Computed values

NbLiO3 in R3c (LiNbO3-type phase, compressed in the [2-1-10] direction under uniaxial stress conditions) was studied in RPBE (remark: not checked against measurements), where its first-peak true compressive stress of the perfect crystal equals 13.0 GPa and its engineering compressive strain at the ideal compressive strength equals 10.4 %.
NiSi in Pnma (MnP prototype, lattice parameters b < a < c, [100] compression with the remaining stresses relaxed to zero) was studied in r²SCAN (remark: not checked against measurements; not well converged with the k-mesh, so an early peak may not be real), where its first-peak true compressive stress of the perfect crystal equals 32.5 GPa, its engineering compressive strain at the ideal compressive strength equals 12.5 % and its σ_ideal/E equals 0.178.
Al in Fm-3m (compressive loading in the [100] direction, uniaxial stress state) was studied in GGA-PBEsol (remark: not checked against measurements), where its first-peak true compressive stress of the perfect crystal equals 8.27 GPa and its engineering compressive strain at the ideal compressive strength equals 11.3 %.
Within GGA-PBEsol, TaN in P-6m2 (WC-type structure, in compression along [0001], other stresses relaxed) (remark: not checked against measurements; in r2SCAN an instability sets in before the peak) is found to have a first-peak true compressive stress of the perfect crystal of 340.0 GPa and an engineering compressive strain at the ideal compressive strength of 25 %.